Calculated properties

amorphous In-Ga-Zn oxide (In:Ga:Zn = 1:4:1), Ga atom (bonded to 4 O; 3.77 Å from the defect) at interstitial H (charge +1; as a hydroxyl; nearest metals Ga at 2.5 Å, Ga at 2.6 Å, Ga at 2.6 Å, Ga at 3.1 Å and Ga at 3.2 Å) by HSE06 on r2SCAN geometries (remark: such values missed their lab check; a learned potential made the glass) => ⁷¹Ga quadrupole coupling constant (C_Q) 16.9 MHz
w-aluminum nitride, Si-vacancy pair (SiAl–VN), net spin 0 μB at charge 0 and 1 μB at charge -1 by HISS (remark: from an extrapolated curve; such barriers missed their lab check, and real ones can be far lower) => classical barrier to electron trapping by the defect in charge state 0, from configuration-coordinate curves 0.05 eV
rutile tin dioxide, N-N pair (NO–NO), charge 0, spin 1, about C2h symmetry, nucleus: O with 3 Sn at 2.06 to 2.07 Å, 2.93 Å from the atom with the most spin, mean of 4 alike by r2SCAN on HSE06 geometries => ¹⁷O quadrupolar coupling constant CQ 6.20 MHz, site spin magnetisation (Voronoi-cell integration) 0.015 electrons
the reaction CHCCHC* → CHCCH* + C* on Rh(100) by RPBE//rev-vdW-DF2 => energy barrier for the surface reaction from the adsorbed initial state 0.90 eV